Computed values

formula	symmetry	system	theory	work function [eV]
Pd₃AuCu	C2/c	(001) surface, 6.7 Å film	MS-PBEl	5.07